Calculated properties

splitting of adsorbed H2 into 2 adsorbed hydrogen atoms on the ruthenium (0001) surface carrying 2.9 CH2CHCH2 species per square nanometer, surface cell area 1.02 nm² by harmonic transition-state theory on rev-vdW-DF2 (remark: this method missed its lab check on clean surfaces' barriers) -> lg(k_rev/s⁻¹) at 300 °C, site-normalised, unit coverages 6.7, log10(reaction probability per collision from the gas) at 300 °C, site blocking by the layer ignored 0.0
reaction IrCp(CO)2* → Ir(CO)2* + (Cp)* on Ir(100) by harmonic transition-state theory on r2SCAN+rVV10//rev-vdW-DF2 (remark: the same calculation in rev-vdW-DF2 missed its lab check on barriers; it probably has a faster way to split) -> lg(k_rev/s⁻¹) at 300 °C, site-normalised, unit coverages -0.6, log10 of the probability of reaction per surface impingement from the gas at 300 °C 0.0
decomposition of SiH4* to SiH3* + H* on Ni/Si-terminated NiSi(111) preloaded with 1.9 (EtCp)/nm², surface cell area 1.54 nm² by harmonic transition-state theory on optB88-vdW//rev-vdW-DF2 (remark: the same calculation in rev-vdW-DF2 missed its lab check on clean surfaces' barriers; the saddle has no imaginary mode on a rigid slab) -> lg(k_rev/s⁻¹) at 300 °C, site-normalised, unit coverages 0.3, log10(reaction probability per collision from the gas) at 300 °C, site blocking by the layer ignored -1.9
reaction H2* → 2 H* on Ru/Si-terminated CsCl-type RuSi(110) precovered with 14.4 Si per nm², surface cell area 0.97 nm² by harmonic transition-state theory on r2SCAN+rVV10//rev-vdW-DF2 (remark: the same calculation in rev-vdW-DF2 missed its lab check on clean surfaces' barriers; the surface itself rearranges) -> lg(k_rev/s⁻¹) at 300 °C, site-normalised, unit coverages 2.9
reaction Ti(N(CH3)2)3(Cp)* → Ti(CH3NCH2)(N(CH3)2)2(Cp)* + H* on Si/Ti-terminated C54-TiSi2(131) (axes a < b < c) by harmonic transition-state theory on r2SCAN+rVV10//rev-vdW-DF2 (remark: the same calculation in rev-vdW-DF2 missed its lab check on barriers; a bond is so stretched that an adsorbate may be little more than its pieces; the barrier may be too low, as DFT didn't follow the whole path) -> lg(k_rev/s⁻¹) at 300 °C, site-normalised, unit coverages 0.8
the reaction NH3* + F* → NH2* + HF* on Rh(111) precovered with 11.9 F per nm², 1.01 nm² cell by harmonic transition-state theory on RPBE//rev-vdW-DF2 (remark: an adsorbed state may be short-lived; the layer rearranges into a higher form than its reference, and a lower one may exist; the barrier may be too high, as the path starts above the reactants' lowest state; the saddle has no imaginary mode on a rigid slab) -> lg(k_rev/s⁻¹) at 300 °C, site-normalised, unit coverages 1.0
reaction Si2H6* + F* → SiH3SiH2* + HF* on Si-terminated PtSi(011) (axes b < a < c) precovered with 5.1 F per nm², surface cell area 1.58 nm² by harmonic transition-state theory on r2SCAN+rVV10//rev-vdW-DF2 (remark: the same calculation in rev-vdW-DF2 missed its lab check on clean surfaces' barriers; the surface itself rearranges; only an estimate, as no saddle converged) -> lg(k_rev/s⁻¹) at 300 °C, site-normalised, unit coverages 1.5
decomposition of surface-bound N2O to surface-bound NO and N on Mo(110) with 2.9 coadsorbed (CH3)3CN per nm², surface cell area 1.75 nm² by harmonic transition-state theory on r2SCAN+rVV10//rev-vdW-DF2 (remark: the same calculation in rev-vdW-DF2 missed its lab check on clean surfaces' barriers) -> lg(k_rev/s⁻¹) at 300 °C, site-normalised, unit coverages -11.9, log10(reaction probability per collision from the gas) at 300 °C, site blocking by the layer ignored 0.0
elementary step SiH2Cl2* → SiH2Cl* + Cl* on the Si termination of TaSi2(10-12) at 7.9 nm⁻² Br precoverage, surface cell area 1.53 nm² by harmonic transition-state theory on r2SCAN+rVV10//rev-vdW-DF2 (remark: the same calculation in rev-vdW-DF2 missed its lab check on clean surfaces' barriers; the surface itself rearranges; the layer rearranges into a lower form than its reference; the layer rearranges into a higher form than its reference, and a lower one may exist; an adsorbed state may be short-lived; the layer has a lower arrangement that the search missed; may include a further rebuilding of the surface; only an estimate, as no saddle converged) -> lg(k_rev/s⁻¹) at 300 °C, site-normalised, unit coverages -2.1
Mo(NH)(PF3)* dissociation to MoN(PF3)* and H* on the Mo/N termination of β-Mo2N(001) by harmonic transition-state theory on optB88-vdW//rev-vdW-DF2 (remark: the same calculation in rev-vdW-DF2 missed its lab check on barriers; a ligand is bound by another atom than usual) -> lg(k_rev/s⁻¹) at 300 °C, site-normalised, unit coverages 2.3
the reaction SiClF3* → SiF3* + Cl* on Si-terminated HfSi(210) (axes b < c < a) by harmonic transition-state theory on RPBE//rev-vdW-DF2 -> lg(k_rev/s⁻¹) at 300 °C, site-normalised, unit coverages -1.0, log10 of the probability of reaction per surface impingement from the gas at 300 °C -8.5
Al(CH3)3Cl* → Al(CH3)3* + Cl* on the Al-terminated NiAl(100) surface by harmonic transition-state theory on rev-vdW-DF2 (remark: this method missed its lab check on barriers) -> lg(k_rev/s⁻¹) at 300 °C, site-normalised, unit coverages 9.8
reaction Si2H6* → 2 SiH3* on Si-terminated tetragonal MoSi2(112) precovered with 19.4 Mo per nm², surface cell area 1.24 nm² by harmonic transition-state theory on RPBE//rev-vdW-DF2 (remark: the surface itself rearranges; an adsorbed state may be short-lived; the layer rearranges into a lower form than its reference; the path may rise further; only an estimate, as no saddle converged; further bonds break past the saddle) -> lg(k_rev/s⁻¹) at 300 °C, site-normalised, unit coverages -2.2
loss of a C atom from CNH* to the Si/Ti-terminated Ti5Si3(0001) surface, leaving NH* + C* by harmonic transition-state theory on RPBE//rev-vdW-DF2 (remark: the program warned about an electronic state; an adsorbed atom has sunk below the surface; no saddle was found on the path) -> lg(k_rev/s⁻¹) at 300 °C, site-normalised, unit coverages -16.8
bond scission in SiH3CH3* to give CH3* and SiH3* on Si-terminated Mo3Si(110) with a pre-existing Br adlayer of 7.4 atoms per nm², surface cell area 1.35 nm² by harmonic transition-state theory on RPBE//rev-vdW-DF2 (remark: the layer rearranges into a higher form than its reference, and a lower one may exist; an adsorbed state may be short-lived) -> lg(k_rev/s⁻¹) at 300 °C, site-normalised, unit coverages 13.1
reaction Si3H8* → SiH3SiHSiH3* + H* on Ni-terminated δ-Ni2Si(100) (axes b < a < c) precovered with 2.9 CH2CHCH2 per nm², surface cell area 1.05 nm² by harmonic transition-state theory on RPBE//rev-vdW-DF2 (remark: the layer rearranges into a higher form than its reference, and a lower one may exist; an adsorbate has partly split; an adsorbed state may be short-lived) -> lg(k_rev/s⁻¹) at 300 °C, site-normalised, unit coverages 9.9
reaction ZrCp2Cl2* + Al(C2H5)2* → ZrCp2Cl* + Al(C2H5)2Cl* on Al-terminated D023-ZrAl3(110) by harmonic transition-state theory on RPBE//rev-vdW-DF2 (remark: only an estimate, as no saddle converged; a reactant or product has no intact minimum) -> lg(k_rev/s⁻¹) at 300 °C, site-normalised, unit coverages 3.3
formation of 2 O* from O2* on the Si-terminated (112) facet of tetragonal WSi2 initially covered by 12.9 O adatoms per nm², surface cell area 1.24 nm² by harmonic transition-state theory on r2SCAN+rVV10//rev-vdW-DF2 (remark: the same calculation in rev-vdW-DF2 missed its lab check on clean surfaces' barriers; the surface itself rearranges; the layer rearranges into a higher form than its reference, and a lower one may exist; may include a further rebuilding of the surface) -> lg(k_rev/s⁻¹) at 300 °C, site-normalised, unit coverages -31.2
reaction W((CH3)3CN)* → W(CH3C(CH2)(CH3)N)* + H* on W(110) by harmonic transition-state theory on optB88-vdW//rev-vdW-DF2 (remark: the same calculation in rev-vdW-DF2 missed its lab check on barriers; the barrier may be too low, as DFT didn't follow the whole path) -> lg(k_rev/s⁻¹) at 300 °C, site-normalised, unit coverages 4.4
reaction acac* → CH3CCHC(CH3)O* + O* on Al/Cu-terminated θ-CuAl2(101), acac: acetylacetonate by harmonic transition-state theory on r2SCAN+rVV10//rev-vdW-DF2 (remark: the same calculation in rev-vdW-DF2 missed its lab check on barriers; the surface itself rearranges) -> lg(k_rev/s⁻¹) at 300 °C, site-normalised, unit coverages 0.7
elementary step Ni(CH3NC(CH3)NCH2)_ad → Ni_ad + CH3NC(CH3)NCH2_ad on aluminum-terminated Ni2Al3(10-11) by harmonic transition-state theory on r2SCAN+rVV10//rev-vdW-DF2 (remark: the same calculation in rev-vdW-DF2 missed its lab check on barriers; the saddle has no imaginary mode on a rigid slab; a lower minimum than the products' lies just after the saddle) -> lg(k_rev/s⁻¹) at 300 °C, site-normalised, unit coverages 4.7
the reaction Rh(CH2CHCH2)(CO)* → Rh(CO)* + CH2CHCH2* on Al/Rh-terminated RhAl(110) precovered with 4.9 AlCl per nm², 1.01 nm² cell by harmonic transition-state theory on RPBE//rev-vdW-DF2 -> lg(k_rev/s⁻¹) at 300 °C, site-normalised, unit coverages 4.8
reaction Al(C2H5)* + H* → Al* + C2H6* on Al/Cu-terminated η2-CuAl(001) (axes b < c < a) by harmonic transition-state theory on optB88-vdW//rev-vdW-DF2 (remark: the same calculation in rev-vdW-DF2 missed its lab check on barriers) -> lg(k_rev/s⁻¹) at 300 °C, site-normalised, unit coverages -0.2
reaction ZrCp2Cl2* + SiCl3* → ZrCp2Cl* + SiCl4* on Si-terminated ZrSi2(021) (axes c < a < b) by harmonic transition-state theory on rev-vdW-DF2 (remark: this method missed its lab check on barriers; a lower minimum than the products' lies just after the saddle) -> lg(k_rev/s⁻¹) at 300 °C, site-normalised, unit coverages 13.0